Calculated properties

Crystal  Space group  Method  Result
Cu3TeS3F  R3m  DFT (PBEsol)  frequency of the lowest Γ-point optical mode (negative values denote imaginary frequencies) 42.94 cm^-1
Pb3SnSe2Te2  P4mm  SCAN  hole effective mass mh* harmonically averaged over directions 0.121 m_e